DFT results

C on O's site in anatase TiO2 [I41/amd] was studied in DFT-r2SCAN, where its Q_Bader(C), q = +6 equals 2.40 e, its Q_Bader(C), q = +4 equals 1.18 e and its Q_Bader(C), q = -2 equals -1.36 e. A Ca interstitial (Ca(i)) in bixbyite In2O3 (in the lowest-energy configuration along its migration path) was studied in DFT-r2SCAN (remark: not checked against measurements), where its minimum eigenvalue of the elastic dipole tensor P(q = +2), electron chemical potential at the VBM (positive for a defect that expands the host) equals 16.9 eV, its intermediate principal component of the defect elastic dipole in charge state +2, Fermi energy at the valence-band maximum, positive for a defect that expands the host equals 16.9 eV and its largest elastic dipole eigenvalue at charge +2, Fermi energy at the valence-band maximum (positive if the lattice expands) equals 17.5 eV. Within HSE06 (partly with r2SCAN force constants) + T-matrix and Boltzmann transport, a Cu interstitial (Cu(i)) in cubic BAs (defect charge +1, concentration 1e20 cm⁻³, carrier-phonon scattering not included) (remark: the same calculation in r2SCAN missed its lab check on dopants that give free carriers) is found to have a 300 K lattice thermal conductivity with phonon MFPs boundary-limited to 20 nm of 19.1 W m⁻¹ K⁻¹, a 300 K lattice thermal conductivity with phonon MFPs boundary-limited to 100 nm of 49.4 W m⁻¹ K⁻¹ and a 300 K lattice thermal conductivity with phonon MFPs boundary-limited to 1000 nm of 92.5 W m⁻¹ K⁻¹. Within DLPNO-CCSD(T)/CBS//B3LYP-D4 plus ωB97M-V/SMD solvation, acid hydrolysis of the Si–F bond in Si(OH)2F-F by aqueous H3O⁺ (1 M etchant, 3 more waters treated explicitly, associative channel) (remark: this method missed its lab check; probably too high, as the hydronium must stay beside the bond) is found to have a ΔGRC relative to isolated reactants (T = 25 °C) of 34.1 kJ/mol, a G(TS1) − G(separated reactants) for Si–O formation at 25 °C of 61.8 kJ/mol, a relative free energy ΔG of the adduct IM1 at 25 °C (separated reactants taken as zero) of 57.7 kJ/mol, a ΔG(TS2, 2 H transfers) vs. separated reactants at 25 °C of 102.1 kJ/mol, a Gibbs free energy of the second intermediate (adduct) relative to the separated reactants at 25 °C of 69.8 kJ/mol and a G(TS3, Si-F breaking + H transfer) − G(separated reactants) at 25 °C of 97.2 kJ/mol. The etch step (*O)3SiH + HF(g) + NH3(g) → (*O)3SiF + H2(g) + NH3(g) (HF replacing H, with NH3 as the proton's relay) on α-cristobalite SiO2(101) with 4.9 Si-H per nm² (supercell cross-section 1.63 nm²) was studied in HSE06-D3(BJ)//r2SCAN+rVV10 with a ωB97M-V cluster correction (remark: r2SCAN+rVV10 missed its lab check on barriers; a higher saddle may lie on the way; the saddle covers only a later part of the step), where its activation barrier relative to the adsorbed reactants equals 0.76 eV and its E(TS) − E(separated reactants) equals -0.07 eV. An Au vacancy (VAu) in AuAl [P21/m] (Wyckoff multiplicity 2, site symmetry m, lowest such form found, β = 92°) was studied in RPBE + dilute-defect thermodynamics with r2SCAN vibrations (remark: the same calculation in r2SCAN missed its lab check on diffusion in compounds), where its log10 of the equilibrium defect site fraction (per lattice site) at 400 °C, on-stoichiometry equals -5.3, its log10 of the equilibrium defect site fraction (per lattice site) at 400 °C, 0.2 at.% Al excess equals -4.0 and its log10 of the equilibrium defect site fraction (per lattice site) at 400 °C, 0.2 at.% Au excess equals -7.3. wz-GaN with a cation-site Lu concentration of 16.7% (fully relaxed Ga40Lu8N48 supercell, one special quasi-random structure) was studied in DFT-HSE06 (remark: not checked against measurements), where its vL along c at constant D equals 6.69 km/s. Within DFT-PBEsol, Ba7Al13 [P-3m1] (after r2SCAN structural relaxation) is found to have a ρλ along the a axis at constant λ of 23.6 ×10⁻¹⁶ Ω m², a (ρ₀λ)_c, constant mean free path of 65.8 ×10⁻¹⁶ Ω m² and a resistivity × mean free path (constant MFP, based on direction-averaged conductivity) of 30.0 ×10⁻¹⁶ Ω m².